the reaction Si2H6* → SiH3SiH2* + H* on Si-terminated tetragonal WSi2(112) by RPBE//rev-vdW-DF2 (remark: not checked against measurements) -> surface reaction energy ΔE, each adsorbate in its own cell -1.25 eV
reaction cyclo[C(CH2CH3)(Si)CHCHCHCH]* → (EtCp)* + Si* on Ni/Si-terminated NiSi(010) (axes b < a < c) by rev-vdW-DF2 (remark: not checked against measurements) -> surface reaction energy ΔE, each adsorbate in its own cell -0.48 eV
SiH2I/C54-TiSi2(131) (Si/Ti-terminated, axis convention a < b < c) by rev-vdW-DF2 -> minimum adsorbate–surface Si–Ti distance 2.53 Å, minimum adsorbate–surface H–Ti distance 1.95 Å, minimum adsorbate–surface I–Ti distance 2.82 Å, d_max(Si-H) within the adsorbate 1.60 Å, Si-I bond length of the adsorbed species 2.90 Å
V_O-2H complex in a-GaZnO with Ga:Zn = 1:1, site mean by HISS (remark: a learned potential made the glass; not checked against measurements) -> (2+/0) charge transition level below the CBM 0.40 eV, +2/0 defect level depth below the conduction band edge (positive = below EC), after any hop to a lower-energy site in each charge state 0.49 eV
aqueous-phase [Ga(C2H7NO)(OH)(H2O)3]2+, octahedral, singlet, ligand bound by 1 alcohol OH and 1 amine N, protonated at coordinated alcohol O; ligand, in any protonation state: ethanolamine by ωB97M-V/SMD//B3LYP-D4 with 12 explicit outer waters -> total IAO charge on the outer water molecules 0.51 e
chlorine-terminated silicon (100)-(2×1) with singly capped dimer atoms and 1.7 × 10¹⁴ cm⁻² of fluorine in place of chlorine, recoil ejection of F from the surface, 1.18 nm² slab at 0 K, F launched along the outward normal from 0.44 Å below the top atom, 1 bond to substrate Si by r2SCAN molecular dynamics (remark: not checked against measurements) -> outward kinetic energy of escaped fluorine (estimated, 6.889 eV recoil) 0.22 eV, outward kinetic energy of escaped fluorine (estimated, 8.357 eV recoil) 1.94 eV
bare RuAl(110), N atom (in C4H11NSi; bonded to 2 C and Si, and to Al of the surface) of reacted SiH3(NEt2) (split into C4H11NSi (on Al and Ru) and 2 × H (on Ru)), coverage 1.00 per nm² by PBEsol ΔSCF on r2SCAN+rVV10 geometries (remark: not checked against measurements; other products may be lower) -> core-level N 1s binding-energy shift (relative to N bonded to 2 C and Si in gaseous SiH3(NEt2), after adding the adsorbate-free surface's work function) -0.80 eV
chlorine-terminated Ge(111) surface, reaction SiH3(g) + Cl* → SiH3Cl(g) (abstraction by a radical) at a surface Ge atom, 1.25 nm² simulation cell by r2SCAN+rVV10 (remark: this method missed its lab check on barriers; its electronic state is in doubt) -> energy barrier of the reverse surface reaction, from adsorbed products 1.31 eV, energetic span of the reaction path, desorption included (largest rise from any state to a later one) 0.31 eV
OH-terminated amorphous SiO2 (4.1 OH nm⁻²), C atom (in a molecule with no bond to the surface; bonded to 3 H and C) of intact adsorbed butanal, areal coverage of 0.69 per square nanometer by HSE06 ΔSCF on r2SCAN+rVV10 geometries (remark: not checked against measurements; one small patch, and a learned potential made the glass; the surface is metastable, as it has a lower form; at best metastable, as a reacted form is lower) -> core-level C 1s binding-energy shift (relative to C bonded to 3 H and C in gaseous butanal) -0.88 eV
Co (Fm-3m, No. 225), H interstitial (H(i)), FM state, most stable position, H 6-fold coordinated to Co by RPBE -> H vibrational energy ħω (lowest of three modes, frozen host lattice) 105 meV, second-lowest of the three local vibrational mode energies of H (host atoms fixed) 105 meV, energy of the highest of the three local vibrational modes of H in a frozen host lattice 105 meV
an adatom of Sc on free-standing monolayer h-BN by rev-vdW-DF2 (remark: the electrons may not be bound; such values missed their lab check) -> (0/1-) charge transition level above the VBM 4.40 eV, absolute (0/-1) transition level (vacuum level = 0) -1.57 eV
bare Ru(0001), C atom (in C12H13Ru; bonded to H and 2 C, and to 2 Ru of the surface; one of 2 alike) of reacted (benzene)(1,3-cyclohexadiene)ruthenium (split into C12H13Ru (on Ru) and H (on Ru)), coverage 0.99 per nm² by PBEsol ΔSCF on r2SCAN+rVV10 geometries (remark: its lab check passed, but had no case like this; other products may be lower) -> binding energy Eb of the carbon 1s level with respect to the Fermi energy after calibration to one experimental line 284.82 eV
Rh/Rh(111), single adatom at a B-type step with alternating Rh and Ni edge atoms by RPBE (remark: the same calculation in r2SCAN+rVV10 missed its lab check on barriers; the program warned about an electronic state; functionals disagree on its spin; the slab's magnetism may be an artefact; the added element's arrangement is assumed) -> Ed on the upper terrace (hop mechanism) 0.177 eV, hopping barrier for interlayer transport down the step, measured from the upper-edge site 0.566 eV, activation energy for step descent via the exchange mechanism, starting at the upper edge 0.179 eV
Si–N bond-breaking reaction between HF and Si(NH2)2F-NHSiH3 (silicon nitride in the cluster approximation) under aqueous conditions, 2 added explicit waters, c(etchant) = 1 mol/L, along the associative path by r2SCAN-D4/SMD//B3LYP-D4 (remark: this method missed its lab check) -> free energy of the adduct INT4 relative to the isolated reactants at 25 °C -53.6 kJ/mol, Gibbs free energy of the product complex relative to the separated reactants at 25 °C -114.3 kJ/mol
dissociative electron attachment to gas-phase CClI yielding CI⁻ + Cl by CCSD(T)//ωB97X-D3(BJ) (remark: not checked against measurements) -> 0 K thermochemical limit for the reaction 1.63 eV
amorphous In-Ga-Zn oxide (In:Ga:Zn = 1:3:2), Ga atom (bonded to 3 O and 1 H; to 4 O without the defect; 1.71 Å from the defect) at an O vacancy holding one H (charge +1; as H on metal; the missing O was bonded to 3 Ga; nearest metals Ga at 1.7 Å, Ga at 1.9 Å, Ga at 2.0 Å, Zn at 3.5 Å and Zn at 3.5 Å) by r²SCAN (remark: such values missed their lab check; a learned potential made the glass) -> ⁷¹Ga quadrupole coupling constant (C_Q) 33.7 MHz, electric field gradient asymmetry parameter 0.22